Crystal, Symmetry, Method, Calculated VBM–CBM gap [eV]
ZrSnS2, R-3m, DFT-HSE06, 0.0